{"formula": "Ir₄Nb₅Ru", "sg": "P4/mmm", "xc": "DFT (r2SCAN)", "optical absorption per unit volume of a small spherical particle in water between 400 and 700 nm [μm²/μm³]": 7.9, "optical absorption per unit volume of a small spherical particle in water between 700 and 1350 nm [μm²/μm³]": 6.2}
{"formula": "YNiRhSn", "sg": "F-43m", "xc": "DFT (r2SCAN)", "optical absorption per unit volume of a small spherical particle in water between 400 and 700 nm [μm²/μm³]": 20, "optical absorption per unit volume of a small spherical particle in water between 700 and 1350 nm [μm²/μm³]": 6.9}
{"formula": "AlB₄Hf₃", "sg": "Pmmm", "xc": "DFT (r2SCAN)", "optical absorption per unit volume of a small spherical particle in water between 400 and 700 nm [μm²/μm³]": 12, "optical absorption per unit volume of a small spherical particle in water between 700 and 1350 nm [μm²/μm³]": 5.3}
{"formula": "BaFe₂H₆", "sg": "P6/mmm", "xc": "DFT (r2SCAN)", "optical absorption per unit volume of a small spherical particle in water between 400 and 700 nm [μm²/μm³]": 18, "optical absorption per unit volume of a small spherical particle in water between 700 and 1350 nm [μm²/μm³]": 8.7}
{"formula": "TaVMn4", "sg": "F-43m", "xc": "DFT (r2SCAN)", "optical absorption per unit volume of a small spherical particle in water between 400 and 700 nm [μm²/μm³]": 10, "optical absorption per unit volume of a small spherical particle in water between 700 and 1350 nm [μm²/μm³]": 3.6}
{"formula": "Ag₂PdSc", "sg": "Pmmn", "xc": "DFT (r2SCAN)", "optical absorption per unit volume of a small spherical particle in water between 400 and 700 nm [μm²/μm³]": 15, "optical absorption per unit volume of a small spherical particle in water between 700 and 1350 nm [μm²/μm³]": 8.3}
{"formula": "CuHfNiSi₂", "sg": "I4̄m2", "xc": "DFT (r2SCAN)", "optical absorption per unit volume of a small spherical particle in water between 400 and 700 nm [μm²/μm³]": 13, "optical absorption per unit volume of a small spherical particle in water between 700 and 1350 nm [μm²/μm³]": 6.9}
{"formula": "CaGeZn₁₁", "sg": "C2/m", "xc": "DFT (r2SCAN)", "optical absorption per unit volume of a small spherical particle in water between 400 and 700 nm [μm²/μm³]": 7.9, "optical absorption per unit volume of a small spherical particle in water between 700 and 1350 nm [μm²/μm³]": 2.2}
{"formula": "Ca₃CuPt₃", "sg": "Cmcm", "xc": "DFT (r2SCAN)", "optical absorption per unit volume of a small spherical particle in water between 400 and 700 nm [μm²/μm³]": 22, "optical absorption per unit volume of a small spherical particle in water between 700 and 1350 nm [μm²/μm³]": 7.2}
{"formula": "pyrochlore Eu₂O₇Ru₂", "xc": "DFT (r2SCAN)", "optical absorption per unit volume of a small spherical particle in water between 400 and 700 nm [μm²/μm³]": 9.9, "optical absorption per unit volume of a small spherical particle in water between 700 and 1350 nm [μm²/μm³]": 5.9}
{"formula": "Al₂Pd₈Zr", "sg": "C2/m", "xc": "DFT (r2SCAN)", "optical absorption per unit volume of a small spherical particle in water between 400 and 700 nm [μm²/μm³]": 14, "optical absorption per unit volume of a small spherical particle in water between 700 and 1350 nm [μm²/μm³]": 5.6}
{"formula": "CNSnZr₃", "sg": "P3̄m1", "xc": "DFT (r2SCAN)", "optical absorption per unit volume of a small spherical particle in water between 400 and 700 nm [μm²/μm³]": 16, "optical absorption per unit volume of a small spherical particle in water between 700 and 1350 nm [μm²/μm³]": 4.8}
{"formula": "Ag₄AlBaMg₂", "sg": "R3̄m", "xc": "DFT (r2SCAN)", "optical absorption per unit volume of a small spherical particle in water between 400 and 700 nm [μm²/μm³]": 20, "optical absorption per unit volume of a small spherical particle in water between 700 and 1350 nm [μm²/μm³]": 4.3}
{"formula": "In₃PdSr", "sg": "I4mm", "xc": "DFT (r2SCAN)", "optical absorption per unit volume of a small spherical particle in water between 400 and 700 nm [μm²/μm³]": 23, "optical absorption per unit volume of a small spherical particle in water between 700 and 1350 nm [μm²/μm³]": 4.4}
{"formula": "O₄Pd₂Y", "sg": "I4₁/a", "xc": "DFT (r2SCAN)", "optical absorption per unit volume of a small spherical particle in water between 400 and 700 nm [μm²/μm³]": 5.4, "optical absorption per unit volume of a small spherical particle in water between 700 and 1350 nm [μm²/μm³]": 15}
{"formula": "AuNi₂Ti", "sg": "Pmmn", "xc": "DFT (r2SCAN)", "optical absorption per unit volume of a small spherical particle in water between 400 and 700 nm [μm²/μm³]": 8.7, "optical absorption per unit volume of a small spherical particle in water between 700 and 1350 nm [μm²/μm³]": 3.7}